Calculated properties

HSE06 (partly with r2SCAN force constants) + T-matrix and Boltzmann transport gives a phosphorus atom occupying an oxygen lattice site in sapphire (aluminium oxide) (zero charge, 1 unpaired e⁻, directional avg.) (remark: the same calculation in r2SCAN missed its lab check; leaves out scattering by the defect's spin or reorientation) a phonon thermal conductivity at 300 K and a defect density of 1 × 10¹⁷ cm⁻³ of 37.3 W/(m K), a 300 K lattice thermal conductivity at a defect density of 1E18 cm-3 of 37.2 W/(m K), a lattice heat conductivity for 1 × 10¹⁹ defects per cubic centimeter at 300 K of 35.9 W/(m K), a κL at 300 K with 1 × 10²⁰ defects/cm³ of 28.2 W/(m K) and a κL at 300 K with 1 × 10²¹ defects/cm³ of 14.4 W/(m K).

PBEsol (partly with r2SCAN force constants) + T-matrix and Boltzmann transport gives a tin atom occupying a silicon lattice site in 3C-carborundum in F-43m (neutral charge state) (remark: the same calculation in r2SCAN missed its lab check; may not be converged in the phonon mesh; from a small supercell, whose images affect the defect strongly) a phonon thermal conductivity at 300 K and a defect density of 1 × 10¹⁷ cm⁻³ of 478 W/(m K), a 300 K lattice thermal conductivity at a defect density of 1E18 cm-3 of 447 W/(m K), a lattice heat conductivity for 1 × 10¹⁹ defects per cubic centimeter at 300 K of 353 W/(m K) and a κL at 300 K with 1 × 10²⁰ defects/cm³ of 194 W/(m K).

r2SCAN + T-matrix and Boltzmann transport gives a gallium atom occupying a tin lattice site in rutile stannic oxide in P42/mnm (defects of charge -1 at 1×10²⁰ cm⁻³, no scattering by free electrons or holes, mean over crystal directions) (remark: this method missed its lab check on dopants that give free carriers; the defect's scattering is probably a little low) a lattice thermal conductivity at 300 K with a boundary scattering length of 20 nm of 11.5 W/(m K), a lattice thermal conductivity at 300 K with a boundary scattering length of 100 nm of 22.0 W/(m K) and a lattice thermal conductivity at 300 K with a boundary scattering length of 1000 nm of 34.6 W/(m K).

PBEsol (partly with r2SCAN force constants) + T-matrix and Boltzmann transport predicts that the oxygen monovacancy (V_O) in β-gallia (four-coordinate oxygen site, q = +2, without phonon-carrier scattering, defect density 1 × 10²⁰ cm⁻³, orientational average) (remark: the same calculation in r2SCAN missed its lab check on dopants that give free carriers; the defect's scattering is probably a little low; a lower structure may have been missed; this charge state may not be the stable one) has a lattice thermal conductivity at 300 K with a boundary scattering length of 20 nm of 4.97 W/(m K), a lattice thermal conductivity at 300 K with a boundary scattering length of 100 nm of 7.68 W/(m K) and a lattice thermal conductivity at 300 K with a boundary scattering length of 1000 nm of 11.4 W/(m K).

HSE06 (partly with r2SCAN force constants) + T-matrix and Boltzmann transport gives an interstitial oxygen atom in gallium(III) phosphide (neutral charge state) (remark: the same calculation in r2SCAN missed its lab check; rough, as an atom is too loosely held to be harmonic) a phonon thermal conductivity at 300 K and a defect density of 1 × 10¹⁷ cm⁻³ of 114 W/(m K), a 300 K lattice thermal conductivity at a defect density of 1E18 cm-3 of 111 W/(m K), a lattice heat conductivity for 1 × 10¹⁹ defects per cubic centimeter at 300 K of 94.3 W/(m K), a κL at 300 K with 1 × 10²⁰ defects/cm³ of 51.3 W/(m K) and a κL at 300 K with 1 × 10²¹ defects/cm³ of 21.7 W/(m K).

PBEsol (partly with r2SCAN force constants) + T-matrix and Boltzmann transport gives Ga on Zr's site in monoclinic ZrO2 in P21/c (charge -1, no free-carrier scattering, averaged over directions) (remark: the same calculation in r2SCAN missed its lab check on dopants that give free carriers; the defect's scattering is probably a little low; the host's anharmonic force constants fit less well than usual) a phonon thermal conductivity at 300 K and a defect density of 1 × 10¹⁷ cm⁻³ of 10.7 W/(m K), a 300 K lattice thermal conductivity at a defect density of 1E18 cm-3 of 10.7 W/(m K), a lattice heat conductivity for 1 × 10¹⁹ defects per cubic centimeter at 300 K of 10.5 W/(m K), a κL at 300 K with 1 × 10²⁰ defects/cm³ of 9.26 W/(m K) and a κL at 300 K with 1 × 10²¹ defects/cm³ of 5.66 W/(m K).

HSE06 (partly with r2SCAN force constants) + T-matrix and Boltzmann transport gives interstitial P in zinc-blende GeSi in F-43m (ordered model, charge +1, no free-carrier scattering, 1e20 defects/cm³) (remark: the same calculation in r2SCAN missed its lab check on dopants that give free carriers; from a small supercell, whose images affect the defect strongly; the real, disordered material conducts heat much less well; rough, as an atom is too loosely held to be harmonic) a κ_lat at 300 K with defect-induced IFC changes alone (defect mass set to zero) of 57.9 W/(m K).

PBEsol (partly with r2SCAN force constants) + T-matrix and Boltzmann transport predicts that the aluminum monovacancy (V_Al) in aluminium arsenide (q = -3, n_def = 1 × 10²⁰ cm⁻³, no scattering by free carriers) (remark: the same calculation in r2SCAN missed its lab check on dopants that give free carriers; the defect's scattering is probably a little low; the change in the bonds probably reaches beyond the atoms calculated; a lower structure may have been missed; this charge state may not be the stable one) has a lattice thermal conductivity at 300 K with a boundary scattering length of 20 nm of 5.29 W/(m K), a lattice thermal conductivity at 300 K with a boundary scattering length of 100 nm of 9.36 W/(m K) and a lattice thermal conductivity at 300 K with a boundary scattering length of 1000 nm of 15.4 W/(m K).

PBEsol (partly with r2SCAN force constants) + T-matrix and Boltzmann transport predicts that an oxygen atom occupying an arsenic lattice site in gallium(III) arsenide (defect charge -1, O in a relaxed off-site position, scattering by free carriers excluded, 1e20 defects per cm³) (remark: the same calculation in r2SCAN missed its lab check on dopants that give free carriers; from a small supercell, whose images affect the defect strongly; rough, as an atom is too loosely held to be harmonic) has a κ_lat at 300 K with the defects modeled as pure mass disorder of 31.6 W/(m K).

HSE06 (partly with r2SCAN force constants) + T-matrix and Boltzmann transport gives a boron atom occupying a silicon lattice site in β-trisilicon tetranitride (defects of charge -1 at 1×10²⁰ cm⁻³, no scattering by free electrons or holes, mean over crystal directions) (remark: the same calculation in r2SCAN missed its lab check on dopants that give free carriers; the defect's scattering is probably a little low; this method makes the pure crystal's conductivity far too high) a lattice thermal conductivity at 300 K with defect scattering from force-constant changes only of 176 W/(m K).

HSE06 (partly with r2SCAN force constants) + T-matrix and Boltzmann transport gives an interstitial copper atom in B3 aluminium phosphide (q = +1, n_def = 1 × 10²⁰ cm⁻³, no scattering by free carriers) (remark: the same calculation in r2SCAN missed its lab check on dopants that give free carriers; the defect's scattering is probably a little low) a lattice thermal conductivity at 300 K with a boundary scattering length of 20 nm of 10.8 W/(m K), a lattice thermal conductivity at 300 K with a boundary scattering length of 100 nm of 20.8 W/(m K) and a lattice thermal conductivity at 300 K with a boundary scattering length of 1000 nm of 32.3 W/(m K).

r2SCAN + T-matrix and Boltzmann transport predicts that a hafnium atom occupying a germanium lattice site in rutile germanium oxide (isotropic average, with 1e20 neutral defects per cm³) (remark: this method missed its lab check) has a lattice thermal conductivity at 300 K with a boundary scattering length of 20 nm of 13.1 W/(m K), a lattice thermal conductivity at 300 K with a boundary scattering length of 100 nm of 21.5 W/(m K) and a lattice thermal conductivity at 300 K with a boundary scattering length of 1000 nm of 30.3 W/(m K).

r2SCAN + T-matrix and Boltzmann transport predicts that an interstitial lithium atom in indium(III) arsenide (q = +1, n_def = 1 × 10²⁰ cm⁻³, no scattering by free carriers) (remark: this method missed its lab check on dopants that give free carriers; the defect's scattering is probably a little low; the host's gap nearly or wholly closes in this functional) has a lattice thermal conductivity at 300 K with a boundary scattering length of 20 nm of 2.91 W/(m K), a lattice thermal conductivity at 300 K with a boundary scattering length of 100 nm of 6.30 W/(m K) and a lattice thermal conductivity at 300 K with a boundary scattering length of 1000 nm of 13.0 W/(m K).

HSE06 (partly with r2SCAN force constants) + T-matrix and Boltzmann transport gives a carbon atom occupying an oxygen lattice site in magnesia (charge state -2, free-carrier scattering neglected) (remark: the same calculation in r2SCAN missed its lab check on dopants that give free carriers; the defect's scattering is probably a little low) a phonon thermal conductivity at 300 K and a defect density of 1 × 10¹⁷ cm⁻³ of 54.8 W/(m K), a 300 K lattice thermal conductivity at a defect density of 1E18 cm-3 of 54.7 W/(m K), a lattice heat conductivity for 1 × 10¹⁹ defects per cubic centimeter at 300 K of 53.7 W/(m K), a κL at 300 K with 1 × 10²⁰ defects/cm³ of 46.5 W/(m K) and a κL at 300 K with 1 × 10²¹ defects/cm³ of 29.8 W/(m K).

r2SCAN + T-matrix and Boltzmann transport gives substitutional cobalt in elemental silicon (uncharged, spin magnetic moment 1 μB) (remark: this method missed its lab check; leaves out scattering by the defect's spin or reorientation; rough, as its electronic state depends on the k-points) a phonon thermal conductivity at 300 K and a defect density of 1 × 10¹⁷ cm⁻³ of 161 W/(m K), a 300 K lattice thermal conductivity at a defect density of 1E18 cm-3 of 144 W/(m K), a lattice heat conductivity for 1 × 10¹⁹ defects per cubic centimeter at 300 K of 103 W/(m K) and a κL at 300 K with 1 × 10²⁰ defects/cm³ of 43.5 W/(m K).

HSE06 (partly with r2SCAN force constants) + T-matrix and Boltzmann transport gives substitutional nitrogen in germanium (q = -1, n_def = 1 × 10²⁰ cm⁻³, no scattering by free carriers) (remark: the same calculation in r2SCAN missed its lab check on dopants that give free carriers; from a small supercell, whose images affect the defect strongly; the force constants are rough) a lattice thermal conductivity at 300 K with a boundary scattering length of 20 nm of 7.37 W/(m K), a lattice thermal conductivity at 300 K with a boundary scattering length of 100 nm of 14.8 W/(m K) and a lattice thermal conductivity at 300 K with a boundary scattering length of 1000 nm of 25.5 W/(m K).

HSE06 (partly with r2SCAN force constants) + T-matrix and Boltzmann transport gives an interstitial silicon atom in indium(III) phosphide (charge state +2, free-carrier scattering neglected) (remark: the same calculation in r2SCAN missed its lab check on dopants that give free carriers; the defect's scattering is probably a little low) a phonon thermal conductivity at 300 K and a defect density of 1 × 10¹⁷ cm⁻³ of 71.4 W/(m K), a 300 K lattice thermal conductivity at a defect density of 1E18 cm-3 of 69.1 W/(m K), a lattice heat conductivity for 1 × 10¹⁹ defects per cubic centimeter at 300 K of 55.7 W/(m K), a κL at 300 K with 1 × 10²⁰ defects/cm³ of 29.1 W/(m K) and a κL at 300 K with 1 × 10²¹ defects/cm³ of 14.6 W/(m K).

PBEsol (partly with r2SCAN force constants) + T-matrix and Boltzmann transport predicts that a bismuth atom occupying an aluminum lattice site in aluminium nitride (defects of charge +2 at 1×10²⁰ cm⁻³, no scattering by free electrons or holes, mean over crystal directions) (remark: the same calculation in r2SCAN missed its lab check on dopants that give free carriers; from a small supercell, whose images affect the defect strongly) has a κ_lat at 300 K with the defects modeled as pure mass disorder of 109 W/(m K).

r2SCAN + T-matrix and Boltzmann transport gives a gallium atom occupying a beryllium lattice site in wurtzite beryllia in P63mc (defects of charge +1 at 1×10²⁰ cm⁻³, no scattering by free electrons or holes, mean over crystal directions) (remark: this method missed its lab check on dopants that give free carriers; the defect's scattering is probably a little low) a lattice thermal conductivity at 300 K with defect scattering from force-constant changes only of 250 W/(m K).

r2SCAN + T-matrix and Boltzmann transport gives a niobium atom occupying an indium lattice site in bixbyite indium sesquioxide (In position of site symmetry C2, defect charge +2, electron-phonon scattering not included) (remark: this method missed its lab check on dopants that give free carriers; the defect's scattering is probably a little low) a phonon thermal conductivity at 300 K and a defect density of 1 × 10¹⁷ cm⁻³ of 13.4 W/(m K), a 300 K lattice thermal conductivity at a defect density of 1E18 cm-3 of 13.4 W/(m K), a lattice heat conductivity for 1 × 10¹⁹ defects per cubic centimeter at 300 K of 13.3 W/(m K), a κL at 300 K with 1 × 10²⁰ defects/cm³ of 12.3 W/(m K) and a κL at 300 K with 1 × 10²¹ defects/cm³ of 8.78 W/(m K).

r2SCAN + T-matrix and Boltzmann transport predicts that an interstitial fluorine atom in c-boron nitride (q = -1, n_def = 1 × 10²⁰ cm⁻³, no scattering by free carriers) (remark: this method missed its lab check on dopants that give free carriers; the defect's scattering is probably a little low) has a κ_lat at 300 K with defect-induced IFC changes alone (defect mass set to zero) of 340 W/(m K).

HSE06 (partly with r2SCAN force constants) + T-matrix and Boltzmann transport predicts that Co on B's site in cubic BAs in F-43m (charge -1, 3 unpaired electrons, no free-carrier scattering, 1e20 defects/cm³) (remark: the same calculation in r2SCAN missed its lab check on dopants that give free carriers; leaves out scattering by the defect's spin or reorientation; from a small supercell, whose images affect the defect strongly) has a lattice thermal conductivity at 300 K with a boundary scattering length of 20 nm of 18.3 W/(m K), a lattice thermal conductivity at 300 K with a boundary scattering length of 100 nm of 47.3 W/(m K) and a lattice thermal conductivity at 300 K with a boundary scattering length of 1000 nm of 91.9 W/(m K).

HSE06 (partly with r2SCAN force constants) + T-matrix and Boltzmann transport predicts that substitutional iridium in carbon in Fd-3m (charge state +1, free-carrier scattering neglected) (remark: the same calculation in r2SCAN missed its lab check on dopants that give free carriers; rough, as it's largely extrapolated to long waves; from a small supercell, whose images affect the defect strongly) has a κL at 300 K with 1 × 10²¹ defects/cm³ of 98.9 W/(m K).

r2SCAN + T-matrix and Boltzmann transport predicts that Ge on Sb's site in zinc-blende GaSb in F-43m (charge -1, no free-carrier scattering, 1e20 defects/cm³) (remark: this method missed its lab check on dopants that give free carriers; the defect's scattering is probably a little low) has a lattice thermal conductivity at 300 K with defect scattering from force-constant changes only of 33.9 W/(m K).